DFT results

According to HISS, O_i near the a-HfO2/a-SiO2 interface (in a-HfO2, 2.1 Å from interface 2, bonded to 1 Hf + 1 Si for q = 0 and 2 Hf + 1 Si for q = -2) (remark: one site in one model; shallow levels aren't counted; the defect moves or rebonds away from this site; its depth differs with its charge) has a stable charge with the Fermi level at the VBM of amorphous HfO2 of 0.00 e and a stable charge with the Fermi level at the CBM of amorphous HfO2 of -2 e.